Relaxed structures from a DFT study of a Si vacancy near the interface of Si4O5N2 on Si(001)

They can include metastable forms and reference structures, such as a clean host or a free molecule. Learned potentials proposed many of the starting structures, and made any amorphous part.

A periodic cell (H12N44O108Si307, charge -2), relaxed in HSE06:
471
Lattice="11.5491 11.5491 0 -11.5491 11.5491 0 -0.5436 -0.5228 28.8671" pbc="T T T"
O -0.638 7.284 0.154
O -0.639 18.823 0.159
O -11.167 11.349 0.335
O -8.259 11.312 0.35
O 3.292 11.317 0.348
O 0.384 11.352 0.331
Si -1.257 11.419 0.523
Si 10.289 11.414 0.531
Si -2.251 3.827 0.58
O 5.138 6.026 0.619
Si -6.617 11.243 0.639
Si 4.933 11.245 0.64
Si -2.25 15.375 0.572
O 5.142 17.577 0.619
Si 2.189 3.561 0.672
Si -6.983 7.536 0.682
Si 4.563 7.535 0.682
Si 2.189 15.112 0.668
Si -6.377 14.835 0.838
Si 5.174 14.838 0.837
Si -2.076 7.443 0.999
Si -2.079 18.991 1.002
Si 2.265 7.578 1.054
Si -9.714 11.348 1.149
Si 1.836 11.351 1.146
Si 2.267 19.133 1.052
Si -1.991 13.336 1.835
Si 9.554 13.332 1.839
O -6 8.073 1.861
O 5.552 8.075 1.856
Si -2.002 9.572 1.974
Si 9.545 9.569 1.982
Si 1.786 5.515 2.059
Si -6.078 13.005 2.144
Si 5.471 13.008 2.145
Si -6.093 16.782 2.06
Si 5.457 16.784 2.061
Si 1.787 17.071 2.054
Si -2.176 5.513 2.231
Si -2.176 17.059 2.228
Si -6.026 9.662 2.31
Si 5.524 9.662 2.309
Si -9.719 13.375 2.254
Si 1.833 13.38 2.252
Si 1.807 9.422 2.403
Si 1.803 20.97 2.409
Si -3.978 13.268 3.275
Si 7.569 13.264 3.281
Si -0.207 1.849 3.437
Si -4.162 5.596 3.43
Si -3.941 9.647 3.403
Si 7.606 9.645 3.41
Si -0.202 13.412 3.434
Si -4.164 17.148 3.429
Si -0.163 17.109 3.45
Si -0.164 5.544 3.455
Si 3.64 5.554 3.535
Si -0.222 9.451 3.533
Si 3.639 17.106 3.533
Si -0.227 20.998 3.544
Si -7.86 13.268 3.65
Si 3.689 13.272 3.652
Si -7.872 9.563 3.762
Si 3.679 9.562 3.761
Si -4.062 7.603 4.717
Si 7.483 7.603 4.725
Si -4.066 15.195 4.748
Si -0.205 7.492 4.828
Si -0.195 11.447 4.798
Si 11.337 11.44 4.816
Si -3.978 11.48 4.829
Si 7.566 11.478 4.839
Si 7.484 15.192 4.753
Si -0.219 19.044 4.844
Si -0.2 3.684 4.89
Si 3.688 7.509 4.897
Si -7.864 15.225 4.94
Si 3.687 15.232 4.941
Si -0.193 15.258 4.885
Si 3.682 19.06 4.897
Si -7.924 11.444 5.073
Si 3.632 11.445 5.071
Si -2.154 7.525 6.147
Si -2.166 3.672 6.204
Si 1.722 7.53 6.203
Si -5.92 7.553 6.199
Si 5.628 7.554 6.208
Si -5.903 11.423 6.234
Si -2.084 11.444 6.202
Si 5.645 11.419 6.245
Si 9.448 11.432 6.23
Si -5.915 15.216 6.232
Si 5.635 15.219 6.236
Si -2.161 15.262 6.189
Si -2.17 19.084 6.173
Si 1.716 19.082 6.208
Si 1.724 3.669 6.253
Si -9.901 11.429 6.274
Si 1.656 11.433 6.269
Si 1.728 15.236 6.256
Si -2.115 9.476 7.514
Si 1.694 1.77 7.636
Si -2.142 5.621 7.551
Si 1.731 5.616 7.584
Si -5.946 9.479 7.565
Si 1.706 9.473 7.55
Si 5.597 9.479 7.582
Si 9.392 9.475 7.563
Si -5.938 13.31 7.609
Si -2.113 13.345 7.578
Si 1.711 13.332 7.624
Si 5.615 13.314 7.613
Si 9.398 13.312 7.634
Si -5.911 17.168 7.569
Si -2.173 17.19 7.587
Si 1.72 17.181 7.603
Si 5.635 17.176 7.57
Si 1.682 21.021 7.558
Si -0.206 5.628 8.931
Si 3.684 5.624 8.912
Si -7.919 9.495 8.88
Si -4.019 9.488 8.915
Si -0.202 9.485 8.904
Si 3.634 9.492 8.901
Si -7.89 13.296 8.932
Si 3.67 13.303 8.925
Si 3.681 17.186 8.931
Si -0.224 21.035 8.925
Si -0.218 1.768 8.988
Si -4.023 5.626 8.959
Si 7.484 9.479 8.987
Si 7.473 13.248 9.032
Si -4.024 13.309 8.955
Si -0.203 13.338 8.959
Si -4.061 17.216 9.012
Si -0.224 17.193 8.951
Si -4.035 3.676 10.283
Si -0.18 3.696 10.307
Si -7.914 7.602 10.267
Si -4.023 7.584 10.288
Si -0.175 7.586 10.271
Si 3.67 7.567 10.256
Si -7.914 11.376 10.296
Si -4.033 11.387 10.327
Si -0.189 11.397 10.3
Si 3.658 11.4 10.297
Si 11.315 11.377 10.346
Si -7.87 15.223 10.262
Si -4.04 15.233 10.285
Si -0.183 15.25 10.304
Si 3.682 15.228 10.266
Si -0.235 19.148 10.305
Si 7.386 7.605 10.401
Si 7.374 11.327 10.47
Si -2.118 3.642 11.624
Si 1.772 3.675 11.642
Si -2.08 7.613 11.624
Si 1.757 7.58 11.629
Si -5.976 7.669 11.607
Si -5.958 15.239 11.633
Si -2.12 15.203 11.624
Si 1.769 15.206 11.639
Si 5.599 15.243 11.63
Si -9.821 11.38 11.692
Si -5.994 11.389 11.662
Si -2.09 11.395 11.677
Si 1.751 11.375 11.654
Si 9.382 11.372 11.721
Si 1.71 19.12 11.66
Si -2.168 19.183 11.658
Si 5.424 7.812 11.796
Si 5.381 11.249 11.897
Si -2.056 5.62 12.834
Si -6.008 5.705 12.838
Si 5.509 5.721 12.804
Si -2.094 17.176 12.848
Si 1.787 5.615 12.959
Si 2.117 9.48 13.013
Si -5.98 13.309 13.009
Si 5.551 13.316 12.999
Si 1.748 17.143 12.956
Si -2.12 1.76 13.066
Si 1.744 1.763 13.055
Si -9.804 9.47 13.089
Si -5.916 9.528 13.107
Si -1.988 9.498 13.068
Si 9.251 9.498 13.14
Si -2.088 13.31 13.051
Si 1.778 13.296 13.051
Si 4.649 9.654 13.808
Si -4.024 5.78 14.024
Si -4.072 17.341 14.024
Si -0.19 5.458 14.228
Si -0.222 16.999 14.237
Si 3.724 5.7 14.322
Si 0.058 9.427 14.326
Si 3.696 17.239 14.292
Si -0.183 1.722 14.437
Si -4.055 13.279 14.364
Si -0.152 13.257 14.427
Si 7.466 13.266 14.384
Si -7.87 13.367 14.423
Si 3.705 13.387 14.444
Si -0.254 20.98 14.392
Si -7.845 9.467 14.512
Si -3.929 9.626 14.488
Si 7.245 9.648 14.566
Si -4.208 3.864 15.268
Si -4.218 15.415 15.264
Si -0.041 7.39 15.495
Si -0.129 18.924 15.518
Si -3.972 7.553 15.567
Si 7.51 7.555 15.589
Si 3.946 11.343 15.591
Si 3.629 3.811 15.721
Si 3.893 7.636 15.713
Si 3.618 15.382 15.73
Si -0.237 3.642 15.817
Si -11.736 11.323 15.804
Si -0.092 11.297 15.772
Si -7.8 11.455 15.799
Si -0.257 15.169 15.814
Si -7.797 7.483 15.851
Si -3.891 11.533 16.028
Si 7.641 11.534 16.076
Si -2.46 3.881 16.722
Si -1.995 7.103 16.738
Si -2.476 15.416 16.723
Si -2.074 18.632 16.747
Si 1.848 6.935 16.813
Si -5.916 15.982 16.784
Si 5.637 16.014 16.776
Si -5.736 6.815 16.916
Si 5.773 6.771 16.935
Si 1.929 11.627 16.879
H 2.001 13.132 16.905
Si 1.697 18.44 16.898
Si 1.751 4.407 17.033
Si -9.791 11.736 17.001
H -9.814 13.236 17.006
Si 1.712 15.939 17.032
Si -5.945 11.504 17.289
Si 5.605 11.551 17.28
N -2.223 5.452 17.381
Si -1.813 11.494 17.425
N -2.256 16.979 17.403
Si 9.686 11.534 17.471
O -3.234 14.305 17.749
O -3.23 2.799 17.768
O 1.483 7.832 18.16
O -6.179 10.112 18.19
O 5.388 10.163 18.202
O 1.4 19.392 18.215
O -5.505 15.478 18.334
O 6.057 15.529 18.327
N -1.744 7.646 18.39
O -2.052 10.236 18.426
N -5.876 12.879 18.416
N 5.651 12.933 18.416
N -1.788 19.192 18.389
O -1.293 1.131 18.541
O 2.002 3.731 18.529
O -5.238 6.998 18.479
O 6.284 6.966 18.505
O 9.502 10.252 18.457
O -1.288 12.656 18.494
O 2.001 15.284 18.521
Si -4.63 14.139 18.579
Si 6.913 14.172 18.584
Si -1.828 6.022 18.918
Si -1.85 17.572 18.929
Si -9.687 11.506 19.338
Si 1.885 11.492 19.254
Si -2.129 8.948 19.393
Si -2.152 20.498 19.397
O -0.413 5.444 19.453
Si -7.107 9.946 19.533
Si 4.457 9.97 19.533
O -0.423 17.013 19.456
Si 1.853 8.377 19.621
O -8.116 8.673 19.56
O 3.458 8.689 19.564
N -7.972 11.451 19.602
N 3.581 11.468 19.605
Si 1.826 19.925 19.669
Si -6.989 12.871 19.773
Si 4.552 12.894 19.773
N 1.069 1.5 19.935
Si -4.385 7.08 19.853
N 1.073 13.034 19.854
Si -4.405 18.631 19.865
Si -0.655 1.327 20.031
Si 1.944 3.056 20.001
N -3.716 8.678 19.996
N 7.813 8.683 20.002
N -10.339 9.995 20.039
N 1.212 9.993 19.974
Si -0.646 12.862 19.985
Si 1.934 14.593 19.985
N -3.042 5.944 20.102
O -4.12 13.855 20.082
O 7.422 13.872 20.087
N -3.055 17.497 20.119
O 1.371 7.118 20.626
N -8.048 14.074 20.556
N 3.485 14.087 20.561
O -1.141 9.04 20.73
O 1.37 18.654 20.664
O -1.157 20.582 20.736
Si 0.465 5.721 20.789
O -6.115 9.709 20.787
O 5.43 9.733 20.804
O -3.971 11.245 20.817
O 7.575 11.259 20.837
Si 0.452 17.259 20.8
O -1.373 2.49 20.913
H -5.38 6.859 20.907
H 6.167 6.87 20.937
O -0.886 11.545 20.879
O 10.646 11.548 20.91
O -1.363 14.025 20.876
O 1.321 15.843 20.941
O 1.348 4.314 20.951
Si -4.514 9.742 21.052
Si 7.029 9.753 21.063
Si -0.047 10.194 21.126
Si -4.483 12.737 21.214
Si 7.055 12.753 21.218
Si -0.078 21.74 21.16
N -6.162 12.717 21.327
N 5.376 12.737 21.327
Si -2.515 5.662 21.706
Si -2.523 17.203 21.715
N -0.78 5.896 22.014
N -0.788 17.437 22.024
H -8.625 12.063 22.073
H 2.909 12.076 22.073
Si -7.653 13.159 22.053
Si 3.884 13.168 22.053
O -2.886 4.171 22.202
Si -2.264 14.212 22.233
O -2.877 15.7 22.19
Si -2.284 2.678 22.259
O -3.534 13.211 22.432
O 7.991 13.234 22.446
O -3.45 6.688 22.55
O -4.236 9.257 22.587
O 7.318 9.254 22.594
O 0.594 10.358 22.626
O -3.453 18.22 22.573
O -10.993 10.353 22.661
Si -4.324 7.809 23.304
Si 7.225 7.806 23.309
O -5.912 7.426 23.37
O 5.637 7.425 23.373
O -1.393 2.443 23.58
O -7.585 13.584 23.631
O 3.96 13.59 23.633
O -1.369 13.984 23.554
H 1.282 4.772 23.709
Si -0.59 6.172 23.707
H 1.265 16.299 23.721
Si -0.593 17.715 23.715
O -0.758 7.751 24.077
Si -10.541 10.882 24.149
Si 1.022 10.879 24.125
O -0.754 19.295 24.087
H -4.47 4.376 24.344
N 0.849 5.461 24.308
O -8.318 8.077 24.347
O 3.232 8.075 24.343
H -4.474 15.924 24.348
N 0.85 17.007 24.309
O -1.905 5.546 24.444
O -9.043 11.495 24.361
O 2.516 11.492 24.359
O -1.905 17.088 24.455
O 0.04 0.537 24.61
O 0.046 12.076 24.586
Si -6.835 7.507 24.695
Si 4.713 7.505 24.697
Si -1.067 1.654 24.945
N -3.727 7.75 24.912
Si -7.963 12.591 24.903
Si 3.589 12.593 24.902
Si -1.054 13.199 24.925
N -3.729 19.297 24.919
N 0.886 9.479 25.104
N 0.883 21.029 25.124
N -4.433 4.951 25.172
N -4.436 16.497 25.177
Si -3.164 6.095 25.305
Si -0.637 8.755 25.348
Si -3.168 17.641 25.31
O -6.933 6.024 25.379
O 4.613 6.022 25.381
O -6.645 11.807 25.426
O 4.908 11.81 25.425
Si -0.638 20.3 25.359
Si -9.353 8.488 25.547
Si 2.196 8.489 25.54
O -1.761 9.903 25.468
O 9.787 9.9 25.475
O -2.328 12.456 25.599
O 9.213 12.454 25.618
N -6.175 8.615 25.834
N 5.37 8.613 25.837
O -0.542 2.757 25.993
Si 1.339 5.54 25.96
Si -4.494 8.831 26.035
Si 7.051 8.828 26.04
N -4.281 10.554 26.04
N 7.265 10.55 26.044
O -0.527 14.299 25.977
Si 1.339 17.086 25.962
O -8.503 13.51 26.12
O 3.048 13.508 26.122
Si -5.805 5.141 26.175
O 1.807 7.065 26.213
Si -5.808 16.69 26.178
O 1.805 18.612 26.215
Si -2.649 11.015 26.262
Si 8.896 11.008 26.272
O 2.47 4.465 26.39
O 2.472 16.013 26.389
O -0.644 7.907 26.72
O -8.594 9.357 26.664
O 2.95 9.361 26.658
Si -5.634 11.461 26.664
Si 5.914 11.46 26.665
O -0.648 19.451 26.729
N -6.454 15.226 26.808
N 5.099 15.226 26.806
N -2.674 6.169 26.928
N -2.677 17.714 26.934
N -0.005 5.243 27
Si -8.15 14.839 27.016
Si 3.403 14.839 27.015
N -0.007 16.786 27
Si -7.101 9.09 27.189
Si 4.441 9.091 27.189
O -5.091 12.843 27.312
O 6.457 12.841 27.316
Si -0.407 15.145 27.343
Si -0.408 3.606 27.354
O -5.243 6.025 27.426
Si -1.086 6.509 27.419
O -5.247 17.575 27.429
Si -1.089 18.05 27.424
O -4.095 8.378 27.547
O 7.45 8.376 27.553
Si -3.912 6.796 27.941
N -6.465 10.532 27.893
N 5.081 10.531 27.893
O -2.329 11.024 27.855
O 9.215 11.012 27.864
Si -5.489 14.296 27.946
Si 6.063 14.296 27.946
Si -3.915 18.344 27.945
O 0.702 2.842 28.23
O -7.181 7.887 28.246
O 4.355 7.888 28.245
O 0.701 14.387 28.227
O -1.683 3.587 28.311
O -1.691 15.115 28.289
O -4.13 3.416 28.508
O -4.136 14.969 28.511
H 1.211 7.278 28.559
H 1.208 18.838 28.559
N -8.374 14.539 28.731
N 3.177 14.543 28.729

A periodic cell (H12N44O108Si307, charge -3, net moment 1 μB), relaxed in HSE06:
471
Lattice="11.5491 11.5491 0 -11.5491 11.5491 0 -0.5436 -0.5228 28.8671" pbc="T T T"
O -0.637 7.281 0.156
O -0.633 18.829 0.153
O -8.247 11.316 0.349
O 3.299 11.314 0.348
O -11.155 11.352 0.333
O 0.391 11.352 0.33
Si -1.251 11.419 0.53
Si 10.301 11.413 0.533
Si -2.247 3.826 0.576
O 5.149 6.03 0.616
Si -6.606 11.248 0.644
Si 4.941 11.247 0.641
Si -2.245 15.378 0.577
O 5.153 17.579 0.62
Si 2.199 3.567 0.671
Si -6.972 7.538 0.684
Si 4.574 7.54 0.681
Si 2.196 15.113 0.667
Si -6.368 14.842 0.837
Si 5.18 14.839 0.835
Si -2.074 7.444 1.004
Si -2.069 18.993 1.003
Si 2.276 7.586 1.052
Si -9.703 11.351 1.148
Si 1.843 11.35 1.147
Si 2.279 19.131 1.054
O 5.567 8.079 1.85
Si -1.982 13.338 1.839
Si 9.566 13.334 1.836
O -5.981 8.078 1.855
Si -1.992 9.572 1.982
Si 9.561 9.569 1.985
Si 1.8 5.522 2.054
Si -6.065 13.012 2.144
Si 5.482 13.01 2.143
Si -6.081 16.788 2.06
Si 5.469 16.784 2.061
Si 1.801 17.067 2.054
Si -2.167 5.51 2.229
Si -9.702 13.381 2.25
Si 1.844 13.38 2.249
Si -2.162 17.061 2.231
Si -6.011 9.665 2.312
Si 5.538 9.665 2.309
Si 1.817 9.424 2.408
Si 1.82 20.972 2.406
Si -3.966 13.271 3.281
Si 7.582 13.266 3.278
Si -0.187 1.858 3.429
Si -4.152 5.594 3.433
Si -0.148 5.554 3.444
Si -3.929 9.648 3.412
Si 7.621 9.647 3.41
Si -0.189 13.41 3.433
Si -4.15 17.148 3.43
Si -0.143 17.099 3.448
Si 3.653 5.56 3.532
Si -0.211 9.453 3.541
Si 3.653 17.102 3.534
Si -0.205 20.997 3.542
Si 3.7 13.271 3.65
Si -7.845 13.275 3.651
Si -7.856 9.562 3.763
Si 3.692 9.565 3.761
Si -4.046 7.601 4.723
Si 7.503 7.602 4.723
Si -0.194 7.491 4.832
Si 11.369 11.448 4.801
Si -3.963 11.483 4.836
Si -0.185 11.451 4.804
Si 7.584 11.481 4.835
Si -4.046 15.198 4.757
Si 7.499 15.19 4.756
Si -0.188 19.036 4.833
Si -0.17 3.7 4.877
Si 3.703 7.513 4.897
Si -7.843 15.235 4.939
Si -0.167 15.248 4.889
Si 3.703 15.228 4.943
Si 3.702 19.058 4.897
Si -7.902 11.448 5.07
Si 3.646 11.447 5.072
Si -2.131 3.691 6.182
Si -5.903 7.548 6.205
Si -2.141 7.525 6.158
Si 1.735 7.532 6.202
Si 5.645 7.557 6.205
Si -5.887 11.428 6.24
Si -2.072 11.448 6.214
Si 5.662 11.42 6.242
Si 9.483 11.441 6.205
Si -5.898 15.229 6.239
Si 5.648 15.207 6.241
Si -2.132 15.253 6.191
Si -2.135 19.074 6.153
Si 1.741 19.073 6.21
Si 1.749 3.685 6.253
Si -9.876 11.436 6.273
Si 1.668 11.436 6.27
Si 1.752 15.22 6.269
Si -2.1 9.478 7.527
Si 1.715 9.475 7.543
Si 9.448 9.474 7.515
Si 1.73 1.784 7.631
Si -5.898 5.617 7.572
Si -2.13 5.62 7.562
Si 1.752 5.629 7.596
Si -5.925 9.48 7.566
Si 5.623 9.479 7.576
Si -5.916 13.32 7.611
Si -2.09 13.345 7.599
Si 5.632 13.303 7.623
Si 9.452 13.334 7.592
Si -5.895 17.182 7.579
Si -2.14 17.183 7.573
Si 1.748 17.169 7.607
Si 1.714 21.021 7.551
Si 1.745 13.316 7.651
Si -0.191 5.634 8.94
Si 3.7 5.653 8.937
Si -7.893 9.492 8.883
Si -4.006 9.49 8.925
Si -0.184 9.487 8.914
Si 3.642 9.494 8.882
Si 7.556 9.486 8.92
Si -7.861 13.315 8.94
Si -0.198 17.187 8.949
Si 3.706 17.157 8.941
Si -0.189 21.035 8.912
Si -0.181 1.777 8.971
Si -4.017 5.613 8.973
Si 3.7 13.244 8.972
Si -4.012 13.328 8.97
Si -0.175 13.323 8.983
Si 7.541 13.275 8.973
Si -4.022 17.225 8.993
Si -0.174 -0.162 10.324
Si -4.036 3.656 10.292
Si -0.172 3.696 10.304
Si -7.889 7.586 10.26
Si -4.017 7.578 10.291
Si -0.16 7.591 10.286
Si 3.701 7.608 10.278
Si 7.439 7.626 10.343
Si -7.878 11.385 10.29
Si -4.012 11.397 10.331
Si -0.135 11.38 10.336
Si -7.851 15.245 10.275
Si -0.171 15.246 10.312
Si 3.705 15.191 10.28
Si -4.042 15.261 10.296
Si -0.203 19.148 10.295
Si 3.773 11.324 10.359
Si 7.494 11.361 10.354
Si -2.112 3.634 11.622
Si 1.777 3.672 11.64
Si -5.968 7.639 11.617
Si -2.081 7.612 11.631
Si -2.117 15.221 11.626
Si 1.783 15.187 11.646
Si -2.132 19.21 11.639
Si 1.766 7.587 11.655
Si 5.515 8.067 11.718
Si 1.82 11.331 11.698
Si -9.777 11.379 11.686
Si -5.973 11.411 11.668
Si -2.073 11.399 11.686
Si 9.452 11.373 11.68
Si 5.605 15.115 11.668
Si -5.956 15.347 11.667
Si 1.74 19.108 11.651
Si 5.652 10.937 11.811
Si -6.007 5.639 12.819
Si -2.061 5.612 12.835
Si 5.516 5.919 12.775
Si -2.092 17.205 12.835
Si 1.772 5.61 12.956
Si 5.589 13.076 12.971
Si -2.096 13.325 13.049
Si -5.982 13.359 12.998
Si 1.756 17.131 12.953
Si -2.112 1.742 13.05
Si 1.75 1.762 13.055
Si 1.902 9.444 13.139
Si -9.745 9.46 13.076
Si -5.929 9.528 13.101
Si -2.083 9.5 13.081
Si 9.373 9.524 13.136
Si 1.779 13.271 13.058
Si -4.035 5.763 14.019
Si -4.073 17.411 14.014
Si -0.201 5.447 14.236
Si -0.224 17.01 14.227
Si 3.713 5.729 14.296
Si 3.704 17.199 14.286
Si -0.188 1.704 14.426
Si -0.115 9.422 14.376
Si 3.988 9.377 14.358
Si 7.346 9.777 14.401
Si 7.474 13.229 14.38
Si -4.067 13.31 14.363
Si -0.167 13.259 14.426
Si 3.72 13.283 14.422
Si -7.868 13.383 14.425
Si -0.169 20.979 14.373
Si -7.831 9.46 14.512
Si -3.99 9.631 14.5
Si -4.222 3.837 15.249
Si -4.238 15.466 15.234
Si -0.107 7.37 15.521
Si 7.492 7.68 15.521
Si -0.145 18.931 15.516
Si -4.018 7.542 15.559
Si 3.613 3.844 15.712
Si 3.62 15.316 15.704
Si -0.264 3.615 15.812
Si -7.809 7.458 15.838
Si -11.759 11.312 15.801
Si -0.165 11.313 15.797
Si 3.767 11.327 15.751
Si -7.82 11.46 15.796
Si -0.273 15.179 15.801
Si 3.719 7.538 15.853
Si -3.928 11.556 16.031
Si 7.658 11.511 16.067
Si -2.487 3.862 16.721
Si -2.057 7.08 16.741
Si -2.499 15.447 16.7
Si -2.122 18.672 16.725
Si -5.928 16.033 16.766
Si 5.621 15.984 16.76
Si -5.764 6.786 16.916
Si 5.779 6.837 16.895
Si 1.713 6.876 16.914
Si 1.684 18.423 16.886
Si 1.699 4.382 17.038
Si -9.815 11.749 16.993
Si 1.798 11.722 16.973
H -9.82 13.248 17.006
H 1.775 13.224 16.989
Si 1.711 15.913 17.015
Si -5.975 11.526 17.287
Si 5.587 11.508 17.278
N -2.262 5.431 17.396
Si -1.864 11.518 17.446
N -2.279 17.008 17.383
Si 9.656 11.554 17.481
O -3.26 14.329 17.726
O -3.247 2.784 17.774
O 1.37 7.82 18.235
O -6.185 10.137 18.203
O 5.373 10.134 18.228
O 1.406 19.377 18.209
O -5.515 15.516 18.315
O 6.032 15.501 18.315
N -1.8 7.64 18.389
O -2.084 10.244 18.436
N -5.907 12.912 18.406
N 5.638 12.901 18.415
N -1.809 19.216 18.378
O 1.983 3.713 18.532
O -5.258 6.978 18.479
O 6.304 6.996 18.465
O 9.495 10.278 18.486
O -1.326 12.668 18.526
O 1.979 15.276 18.521
O -1.287 1.143 18.55
Si 6.893 14.149 18.578
Si -4.653 14.167 18.561
Si -1.859 6.018 18.925
Si -1.859 17.593 18.907
Si -9.704 11.515 19.329
Si 1.844 11.505 19.311
Si -2.167 8.948 19.391
O -0.432 17.035 19.441
Si -2.165 20.512 19.4
O -0.434 5.464 19.463
Si -7.121 9.964 19.538
Si 4.426 9.958 19.546
O -8.126 8.688 19.558
O 3.415 8.682 19.569
N -7.99 11.466 19.604
N 3.552 11.458 19.617
Si 1.81 8.38 19.67
Si 1.817 19.932 19.658
Si -7.01 12.89 19.767
Si 4.533 12.88 19.767
Si -4.41 18.639 19.843
Si -4.411 7.077 19.855
N 1.042 13.049 19.916
Si -0.668 1.328 20.043
N 1.056 1.5 19.953
Si 1.924 3.054 20.009
N -3.751 8.679 20.001
N 7.801 8.689 20.01
N -10.355 9.999 20.026
N 1.187 9.999 20.027
Si -0.678 12.874 20.012
Si 1.915 14.601 19.992
N -3.067 5.942 20.116
O -4.137 13.866 20.063
O 7.397 13.869 20.088
N -3.06 17.505 20.105
N -8.065 14.088 20.563
N 3.471 14.085 20.555
O 1.353 7.118 20.684
O -1.179 9.042 20.732
O 1.359 18.669 20.664
O -1.168 20.582 20.741
Si 0.442 5.722 20.804
O -6.139 9.726 20.801
O 5.402 9.718 20.819
O -3.989 11.253 20.818
O 7.549 11.257 20.839
Si 0.44 17.274 20.788
O -1.391 2.492 20.924
H -5.405 6.856 20.912
H 6.148 6.857 20.901
O -0.926 11.553 20.903
O 10.633 11.551 20.926
O -1.391 14.043 20.894
O 1.313 15.863 20.938
O 1.323 4.314 20.955
Si -4.537 9.751 21.056
Si 7.004 9.752 21.066
Si -0.093 10.198 21.15
Si -4.5 12.75 21.198
Si 7.032 12.751 21.219
Si -0.087 21.741 21.157
N -6.177 12.729 21.317
N 5.354 12.728 21.328
Si -2.537 5.66 21.716
Si -2.534 17.216 21.702
N -0.803 5.89 22.026
Si 3.865 13.17 22.048
N -0.799 17.444 22.016
H -8.635 12.07 22.076
H 2.881 12.085 22.077
Si -7.664 13.166 22.051
O -2.91 4.169 22.216
Si -2.294 14.229 22.246
O -2.9 15.72 22.198
Si -2.307 2.677 22.265
O -3.566 13.231 22.427
O 7.968 13.232 22.448
O -3.462 6.69 22.562
O -4.248 9.265 22.591
O 7.299 9.263 22.6
O -3.461 18.235 22.561
O -10.989 10.35 22.655
O 0.542 10.36 22.653
Si -4.332 7.817 23.309
Si 7.217 7.812 23.307
O -5.919 7.432 23.374
O 5.631 7.423 23.373
O -1.416 2.444 23.588
O -7.588 13.588 23.631
O 3.947 13.591 23.63
O -1.403 13.99 23.568
H 1.28 4.78 23.706
Si -0.601 6.171 23.713
H 1.282 16.33 23.701
Si -0.599 17.722 23.705
O -0.762 7.752 24.083
Si -10.542 10.885 24.141
Si 1.003 10.886 24.139
O -0.758 19.302 24.079
H -4.476 4.387 24.343
N 0.843 5.462 24.309
O -8.322 8.086 24.349
O 3.227 8.08 24.347
H -4.478 15.937 24.34
N 0.845 17.012 24.303
O -9.045 11.499 24.363
O 2.502 11.495 24.361
O -1.911 5.547 24.456
O -1.908 17.097 24.451
O 0.035 0.539 24.597
O 0.037 12.09 24.602
Si -6.841 7.514 24.7
Si 4.709 7.51 24.698
Si -1.069 1.656 24.946
N -3.732 7.757 24.917
Si -7.964 12.595 24.902
Si 3.582 12.594 24.899
Si -1.07 13.208 24.936
N -3.732 19.302 24.915
N 0.88 9.483 25.116
N 0.881 21.034 25.122
N -4.44 4.959 25.174
N -4.437 16.504 25.173
Si -3.171 6.101 25.311
Si -3.169 17.648 25.308
O -6.939 6.031 25.384
O 4.612 6.028 25.385
Si -0.641 8.756 25.354
O -6.646 11.81 25.425
O 4.902 11.81 25.419
Si -0.64 20.304 25.352
Si -9.357 8.494 25.549
Si 2.192 8.494 25.545
O -1.764 9.906 25.472
O 9.784 9.903 25.471
O -2.337 12.46 25.616
O 9.218 12.457 25.632
N -6.18 8.622 25.837
N 5.369 8.619 25.834
O -0.529 2.756 25.989
Si 1.338 5.542 25.96
Si -4.499 8.835 26.041
Si 7.05 8.832 26.038
N -4.283 10.557 26.043
N 7.265 10.555 26.042
O -0.539 14.31 25.982
Si 1.338 17.09 25.955
O -8.502 13.515 26.12
O 3.047 13.51 26.121
Si -5.809 5.148 26.177
O 1.803 7.068 26.213
Si -5.806 16.696 26.178
O 1.805 18.615 26.212
Si -2.652 11.014 26.272
Si 8.897 11.008 26.276
O 2.471 4.469 26.388
O 2.471 16.015 26.382
O -0.649 7.908 26.724
O -8.599 9.361 26.667
O 2.95 9.364 26.662
Si -5.635 11.465 26.664
Si 5.912 11.464 26.66
O -0.647 19.455 26.722
N -6.45 15.23 26.806
N 5.097 15.231 26.804
N -2.678 6.173 26.933
N -2.676 17.72 26.931
N -0.007 5.244 26.999
Si -8.145 14.844 27.015
Si 3.402 14.842 27.013
N -0.005 16.792 26.995
Si -7.105 9.096 27.193
Si 4.443 9.096 27.188
O -5.091 12.848 27.309
O 6.456 12.847 27.305
Si -0.403 15.153 27.347
Si -0.402 3.605 27.352
O -5.245 6.031 27.427
Si -1.089 6.508 27.422
O -5.242 17.578 27.428
Si -1.087 18.055 27.419
O 7.451 8.379 27.55
O -4.099 8.382 27.552
Si -3.914 6.801 27.948
N -6.464 10.536 27.893
N 5.083 10.536 27.889
O -2.329 11.017 27.863
O 9.22 11.002 27.867
Si -5.483 14.302 27.945
Si 6.064 14.3 27.943
Si -3.911 18.348 27.946
O 0.709 2.846 28.23
O -7.182 7.891 28.247
O 4.364 7.89 28.241
O 0.71 14.393 28.222
O -1.682 3.58 28.301
O -1.68 15.128 28.302
O -4.127 3.417 28.503
O -4.125 14.969 28.505
H 1.218 7.287 28.558
H 1.223 18.833 28.559
N -8.365 14.545 28.728
N 3.183 14.545 28.726
